Computed values

ZrVSe₂Te₂ (space group P2/m, no. 10) was studied in rVV10, where its softest optical mode frequency at q = 0 (negative if unstable) equals 76.39 cm⁻¹.